DFT results

crystal & symmetry & system & theory & remark & E$_{surf}$ [J m-2] \\
\hline
Y$_{8}$AgIn$_{7}$O$_{24}$ & P$\bar{1}$, #2 & (01$\bar{1}$) slab & r2SCAN & - & 1.21 \\
CuGeO$_{3}$ & P2$_{1}$/m, #11 & (100) slab, alternative termination & r2SCAN+U+rVV10 & - & 0.38 \\
Y$_{2}$RuIr & Fm$\bar{3}$m, #225 & (110) slab & r2SCAN & - & 1.76 \\
Sn$_{2}$Ta$_{2}$O$_{7}$ & C2/c, #15 & (51$\bar{1}$) slab & r2SCAN+rVV10 & - & 0.93 \\
HfTaSi & I4/mmm, #139 & (001) slab & r2SCAN & - & 2.07 \\
black dioptase (CuSiO$_{3}$) & R$\bar{3}$, #148 & (10$\bar{1}$1) slab & r2SCAN & - & 0.65 \\
CsNi$_{2}$Si$_{2}$ & I4/mmm, #139 & (001) slab, treated as non-magnetic & r2SCAN & - & 0.32 \\
FeGe$_{16}$Si$_{6}$O$_{44}$(PO$_{4}$) & P1, #1 & (101) slab & r2SCAN & may be polar & 1.25 \\
Ti$_{3}$TaO$_{2}$ & Cmcm, #63 & (010) slab & r2SCAN & - & 1.81 \\
Ta$_{4}$Al$_{2}$C$_{3}$ & P$\bar{3}$m1, #164 & (01$\bar{1}$3) slab & r2SCAN & - & 1.73 \\
Zn$_{5}$I$_{2}$O$_{12}$ & Pn$\bar{3}$, #201 & (111) slab & r2SCAN & - & 0.90 \\
LiFe$_{2}$Ir$_{4}$Ga & P4/mmm, #123 & (001) slab & r2SCAN & - & 2.07 \\
Ag2Te2S & C2/m & (001) surface & r2SCAN+rVV10 & - & 0.35 \\
Sr$_{2}$Sc$_{5}$O$_{9}$ & C2/m, #12 & (001) slab & r2SCAN & - & 1.25 \\
Hf$_{2}$GeAs$_{3}$ & P$\bar{4}$m2, #115 & (111) slab & r2SCAN & - & 1.06 \\
TiAl2 & Immm & (015) surface & r2SCAN & - & 1.31 \\
Hg$_{4}$Ti$_{6}$Ta$_{4}$O$_{25}$ & P$\bar{1}$, #2 & (100) slab & r2SCAN+U & perhaps lowered by a distortion & 0.57 \\
Lu$_{2}$NiSn$_{6}$ & Cmmm, #65 & (130) slab, treated as non-magnetic & r2SCAN & - & 0.83 \\
W$_{2}$Co$_{3}$Ge & P6$_{3}$/mmc, #194 & (10$\bar{1}$1) slab, treated as non-magnetic & PBEsol & - & 3.04 \\
Y$_{3}$Ru$_{2}$In & Cmcm, #63 & (001) slab & r2SCAN+rVV10 & - & 1.51 \\
GaB$_{4}$As$_{5}$ & C2, #5 & (301) slab & r2SCAN+rVV10 & - & 1.36 \\
YHfRe$_{4}$ & P6$_{3}$mc, #186 & (11$\bar{2}$2) slab & r2SCAN & - & 2.77 \\
BeCr2O4 & Pnma & (121) surface & r2SCAN & - & 2.04 \\
Ba$_{3}$Pt$_{7}$Au$_{8}$ & Cmmm, #65 & (203) slab & r2SCAN & - & 1.16 \\